bare monoclinic HfO$_2$(-111) slab, one impact of a neutral 5 eV H atom, incident along the normal, aimed at a point 0.1 Å from the highest Hf atom, on a line that passes 1.69 Å from O at the top and 0.10 Å from Hf 0.9 Å below the top, slab at 0 K, depths below the host's highest atom, negative above it
functional: r2SCAN molecular dynamics
remark: one trajectory, not a mean
depth of the impinging particle after 12.5 fs of simulation time: -1.02 Å
depth of the impinging particle after 14.5 fs of simulation time: -1.63 Å
depth of the impinging particle after 16.5 fs of simulation time: -2.24 Å
depth of the impinging particle after 18.6 fs of simulation time: -2.85 Å

adsorbate-free W(100), one impact of a neutral 25 eV He atom, normal impact, aim point at in-plane distances of 1.65 and 1.80 Å from two outermost-layer W atoms, sample at 0 K, depths referenced to the topmost host atom, negative outward
functional: r2SCAN molecular dynamics
remark: one trajectory, not a mean
depth of the impinging particle after 12.5 fs of simulation time: 0.65 Å
depth of the impinging particle after 13.8 fs of simulation time: 0.62 Å
depth of the impinging particle after 21.7 fs of simulation time: -0.11 Å
depth of the impinging particle after 28.2 fs of simulation time: -0.92 Å
depth of the impinging particle after 32.4 fs of simulation time: -1.81 Å
depth of the impinging particle after 38.4 fs of simulation time: -3.32 Å

clean Si(100)-p(2×2) with buckled dimers, one impact of a neutral 50 eV Ar atom, incident at 75° from the normal, on a line that passes 0.90 Å from Si at the top and 1.96 Å from Si 0.7 Å below the top, slab at 0 K, depths below the host's highest atom, negative above it
functional: r2SCAN molecular dynamics
remark: one trajectory, not a mean
depth of the impinging particle after 112.8 fs of simulation time: -3.07 Å

adsorbate-free Pt(111), one impact of a neutral 6.8 eV Xe atom, approach at 30° from perpendicular, extrapolated incoming path passing two first-layer Pt atoms at 1.34 and 1.09 Å, target temperature 0 K, depth increasing inward from the highest host atom
functional: r2SCAN molecular dynamics
remark: one trajectory, not a mean
depth of the impinging particle after 122.4 fs of simulation time: -1.94 Å
depth of the impinging particle after 152.4 fs of simulation time: -2.17 Å
depth of the impinging particle after 210.3 fs of simulation time: -2.89 Å
depth of the impinging particle after 267.3 fs of simulation time: -3.65 Å
depth of the impinging particle after 296 fs of simulation time: -4.03 Å
depth of the impinging particle after 353.5 fs of simulation time: -4.77 Å

graphite (0001) substrate, one impact of a neutral 5 eV Ar atom, approach at 60° from perpendicular, extrapolated incoming path passing two first-layer C atoms at 1.74 and 1.03 Å, target temperature 0 K, depth increasing inward from the highest host atom
functional: r2SCAN molecular dynamics
remark: one trajectory, not a mean
depth of the impinging particle after 88.4 fs of simulation time: -2.37 Å
depth of the impinging particle after 119.6 fs of simulation time: -2.80 Å
depth of the impinging particle after 135.2 fs of simulation time: -3.06 Å
depth of the impinging particle after 150.7 fs of simulation time: -3.32 Å
depth of the impinging particle after 181.9 fs of simulation time: -3.84 Å